According to r2SCAN + Boltzmann transport with a constant relaxation time, Rh5Zr3 [Cmcm] (relaxed using the r2SCAN functional, b the shortest axis and a the longest) (remark: this method missed its lab check on Hall coefficients for a constant mean free path; a component's sign depends on the scattering that is assumed) has an ordinary weak-field Hall coefficient at 295 K (negative if electron-like) (field along a) of 3.63 ×10⁻¹⁰ m³/C, an ordinary weak-field Hall coefficient at 295 K (negative if electron-like) (field along b) of 2.31 ×10⁻¹⁰ m³/C, an ordinary weak-field Hall coefficient at 295 K (negative if electron-like) (field along c) of 3.06 ×10⁻¹⁰ m³/C and an ordinary weak-field Hall coefficient at 295 K (negative if electron-like) (averaged over directions) of 3.00 ×10⁻¹⁰ m³/C. According to HSE06 on r2SCAN geometries, interstitial Cu at the As core of the Lomer edge dislocation in GaAs [F-43m] (Burgers vector 1/2⟨110⟩, line along ⟨110⟩, glide plane (001), core structure: 5/7 ring, one defect per 16.0 Å of line) (remark: the same calculation in r2SCAN missed its lab check in Si; includes the potential of a charged line, which depends on the cell; the crystal between the cell's cores is strongly sheared) has a binding energy to the dislocation (positive if they attract, Fermi level 47% of the way up the gap, charge -1 at the core and +1 in the bulk) of 0.24 eV and a binding energy to the dislocation (positive if they attract, charge +1) of 0.10 eV.